SrScCuTe3(1 1 0) (Cmcm, orthorhombic), 8.0 Å thick layer by r2SCAN+rVV10 => γ_surf 0.66 J m⁻²
CaZnSi2N4 (I-4, tetragonal) by DFT-r2SCAN (remark: doubtful) => directionally averaged hole effective mass (harmonic mean) 3.026 m0